Simulation summary

According to transition-state theory on ωB97M-V//r²SCAN+rVV10, the reaction (O)2AlCl* + H2O → (O)2Al(OH)* + HCl (co-reactant's ligand exchange; following O-H* + AlCl3 → O-AlCl2* + HCl and then O-H* + O-AlCl2* → (O)2AlCl* + HCl; the grafted Al is bonded to two O and one OH of the surface) on hydroxylated α-Al2O3 substrate, (0001) face, bridging OH site density 15.3 nm⁻² (1.37 nm² supercell) (remark: r2SCAN+rVV10 missed its lab check on barriers; the products lie above the transition state; the saddle may be that of another motion) has a log10 of the reaction rate per free site in s⁻¹ from the gas at 1 Torr and 100 °C of 2.3, a log10 of the reaction rate per free site in s⁻¹ from the gas at 1 Torr and 200 °C of 2.2, a log10 of the reaction rate per free site in s⁻¹ from the gas at 1 Torr and 300 °C of 2.2, a log10 of the reaction rate per free site in s⁻¹ from the gas at 1 Torr and 400 °C of 2.2, a log10 of the surface reaction rate constant in s⁻¹, starting from the adsorbed state, at 100 °C of 4.7 and a log10 of the surface reaction rate constant in s⁻¹, starting from the adsorbed state, at 200 °C of 6.3.
At the r²SCAN level, an H atom (neighbours In at 1.80 Å (which has 4 O); nearest O at 2.85 and 2.94 Å) at an O vacancy holding one H (charge 0; as H on metal; the missing O was bonded to 3 In; nearest metals In at 2.1 Å, In at 2.5 Å, In at 2.5 Å, In at 3.3 Å and In at 3.6 Å) in amorphous In2O3 (remark: a learned potential made the glass; it may ionize in a larger cell; this form is never the stable one in HSE06) shows a s contribution to the local spin moment in the PAW sphere of 0.009 electrons.
At the PBE0-D3(BJ)//ωB97X-D3(BJ) level, the gas-phase ion-pair formation e⁻ + TiCpBr → TiCp⁺ + Br⁻ + e⁻ (remark: not checked against measurements) shows a thermochemical threshold E_th(0 K) of 7.08 eV.
At the rev-vdW-DF2 level, the reaction Ru(cymene)(chd)* → Ru(cyclo[C(CH(CH2)(CH3))CHCHC(CH3)CHCH])(chd)* + H* on Ru(10-15) (chd: 1,3-cyclohexadiene, cymene: p-cymene) (remark: this method puts whole depositions too far uphill) shows an energy of reaction with all species adsorbed separately of 0.08 eV.
According to HSE, a Zn atom occupying a Sn lattice site (ZnSn) in rutile tin(IV) oxide (most stable geometry for each charge state) (remark: the supercell may bias an open shell's anisotropy; not checked against measurements) has a lowest of the three principal elastic dipole components, charge -1, Fermi level pinned to the VBM (positive = lattice dilation) of 1.9 eV, an elastic dipole tensor, middle principal component, q = -1, E_F at VBM, positive if the defect expands the lattice of 2.1 eV and a highest principal component of the elastic dipole tensor, P_max (charge state -1, Fermi level at the valence band maximum, positive for expansion of the host) of 6.8 eV.
According to GGA-PBEsol, a Li atom occupying a Mg lattice site (LiMg) in rock-salt magnesium monoxide (net charge -1 e) has a diagonal element of the isotropic on-site force-constant matrix of Li of 3.5 eV/Å².
According to PBE0-D3(BJ), the gas-phase reaction AlCl2(OiPr) → AlHCl2 + Me2CO (remark: not checked against measurements; the saddle lies below the separated products) has a ΔH‡ (298 K), one step of 112.1 kJ mol⁻¹ and a one-step entropy change on activation at 298 K and 1 bar of -5 J/(mol K).
At the PBE0-D3(BJ) level, the gas-phase reaction TaF4(OiPr) → TaF3(OiPr) + F shows a bond dissociation enthalpy, ΔH_298 of 570.9 kJ mol⁻¹ and a reaction entropy change at 298 K, 1 bar of 139 J/(mol K).
According to r²SCAN on r²SCAN+rVV10 geometries, the reaction B-N + H2 → B-H + H-N of one molecule with one B-N bond in threefold-coordinated (sp²) amorphous BN (lowest among the bonds of this kind examined) (remark: barely checked against measurements; the glass is a bond-switching model; probably about 0.2 eV too low, to judge by coupled cluster on molecules; the H passes by way of another atom) has a TS energy (relative to the isolated molecule and bare glass) of 0.30 eV.
At the PBE0-D3(BJ)//ωB97X-D3(BJ) level, gaseous TiF2(NH3) (name: amminedifluorotitanium) (remark: the singlet is spin-contaminated, so the true gap is probably about twice this) shows a relative electronic energy of the singlet (triplet = 0) of 0.32 eV.
According to r²SCAN+rVV10//rev-vdW-DF2, CHNH(ads) → HCN(ads) + H(ads) on Si-terminated NbSi2(10-12) (remark: not checked against measurements) has an energy of reaction with all species adsorbed separately of -0.35 eV.
According to RPBE on rescaled rev-vdW-DF2 geometries, N migration toward the interior of NiSi at its Ni/Si-terminated (111) facet (axes b < a < c, the most weakly bound atom of an adsorbed layer of 5.2 N atoms/nm² (4 per cell), with the others left on the surface, from its most stable site on the surface to that up to 2.15 Å deep) (remark: not checked against measurements; the layer reconstructs the surface, and other reconstructions may be lower) has a zero-point-exclusive overall barrier height of 1.96 eV.